We ran DFT-r2SCAN on chalcopyrite AgAlS2 and found that its highest polar longitudinal frequency is 492 cm-1.

We ran DFT-r2SCAN on inverse spinel MgIn2O4 in Imma and found that its highest polar longitudinal frequency is 656 cm-1.

We ran DFT-r2SCAN on Nd2Ta2O7Cl2 in C2/m and found that its highest polar longitudinal frequency is 907 cm-1.

We ran r²SCAN and r²SCAN+rVV10 on ErAgTe2 in P-421m and found that its highest polar longitudinal frequency is 168 cm-1.

We ran r²SCAN+U and HSE06 on LiCe2HO3 in Immm and found that its highest polar longitudinal frequency is 1422 cm-1.

When Y2Si3O3N4 in P-421m is calculated with DFT-r2SCAN, the highest polar longitudinal frequency is 1065 cm-1.

We ran r²SCAN+U+rVV10 and HSE06 on Mn5CrO12 in C2/m and found that its highest polar longitudinal frequency is 731 cm-1.

When NaSi in C2/c is calculated with DFT-r2SCAN, the highest polar longitudinal frequency is 504 cm-1.

We ran DFT-r2SCAN on RhGeS in P21 and found that its highest polar longitudinal frequency is 398 cm-1.

When BiMg2VO6 in Cmcm is calculated with DFT-r2SCAN (remark: has imaginary modes), the highest polar longitudinal frequency is 983 cm-1.

When MnScO3 in P21/c is calculated with r²SCAN+U and HSE06, the highest polar longitudinal frequency is 766 cm-1.

When C10H6CuN4NiS4 in P42/mmc is calculated with r²SCAN+U+rVV10 and HSE06, the highest polar longitudinal frequency is 3382 cm-1.

We ran DFT-r2SCAN on RbTmO2 in R-3m and found that its highest polar longitudinal frequency is 509 cm-1.

When Ca2(O2)F2 in C2/m is calculated with DFT-r2SCAN, the highest polar longitudinal frequency is 506 cm-1.

We ran r²SCAN+U and HSE06 on VSiO(PO4)2 in P4/ncc and found that its highest polar longitudinal frequency is 1335 cm-1.

We ran r²SCAN+U and HSE06 on CoTi2O5 in Cmcm and found that its highest polar longitudinal frequency is 878 cm-1.

When Tl3Ga9O2S13 in P-6 is calculated with DFT-r2SCAN, the highest polar longitudinal frequency is 630 cm-1.

When alpha-ZnMoO4 is calculated with DFT-r2SCAN, the highest polar longitudinal frequency is 1004 cm-1.

When K2AgVS4 in Fddd is calculated with r²SCAN and r²SCAN+rVV10 (remark: has imaginary modes), the highest polar longitudinal frequency is 483 cm-1.

When Cs4Mg3F10 in Cmce is calculated with DFT-r2SCAN, the highest polar longitudinal frequency is 544 cm-1.

When NdPO4 in P6222 is calculated with DFT-r2SCAN, the highest polar longitudinal frequency is 1156 cm-1.

When Ba2Cu(BO3)2 in C2/m is calculated with r²SCAN and HSE06, the highest polar longitudinal frequency is 1382 cm-1.

We ran r²SCAN and r²SCAN+rVV10 on Tl4CdI6 in P4/mnc and found that its highest polar longitudinal frequency is 160 cm-1.

When Cu2GaCrO4 in P-3m1 is calculated with r²SCAN+U and HSE06, the highest polar longitudinal frequency is 771 cm-1.

We ran DFT-r2SCAN on Rb4SnO4 in P-1 and found that its highest polar longitudinal frequency is 647 cm-1.

We ran DFT-r2SCAN on La3YV4O16 in C222 and found that its highest polar longitudinal frequency is 947 cm-1.

We ran DFT-r2SCAN on ordered LaGa0.5Al0.5O3 in C2/m and found that its highest polar longitudinal frequency is 705 cm-1.

When BaCaAs2O7 in P-1 is calculated with DFT-r2SCAN, the highest polar longitudinal frequency is 941 cm-1.

We ran r²SCAN+U and HSE06 on CoTiV4O12 in C2 and found that its highest polar longitudinal frequency is 993 cm-1.

We ran DFT-r2SCAN on TlSrVO4 in P212121 and found that its highest polar longitudinal frequency is 893 cm-1.

We ran r²SCAN and r²SCAN+rVV10 on ordered MgTe0.5Se0.5 in R3m and found that its highest polar longitudinal frequency is 329 cm-1.

We ran DFT-r2SCAN on ZnGa4As4S in R3m and found that its highest polar longitudinal frequency is 360 cm-1.